Computed values

Task: estimate the HSE12s result for a neutral Te-on-Y antisite (next to 3 In, 2 Te and 10 Y) in Y10In3Te3 (P-62m) (32-atom cell).
Answer: near-Fermi-level density of states (DOS, window half-width ≈ 0.4 eV) 0.679 states/eV per atom